First-principles data

PBE+D3(BJ) gives TiW2MoSe4Te3S (space group Pm) (remark: doubtful: the cell and its end members may not have kept one structure) an enthalpy of mixing ΔH<sub>mix</sub> from the Pm end members W<sub>3</sub>MoSe<sub>4</sub>Te<sub>3</sub>S and Ti<sub>3</sub>MoSe<sub>4</sub>Te<sub>3</sub>S of 17.35 meV atom⁻¹.